DFT results

PBEsol gives C₃H₉Br₂ITe (C2/c, no. 15) a relative permittivity ε_r (electronic contribution, averaged over directions) of 3.381 and a mean long-wavelength refractive index of 1.839.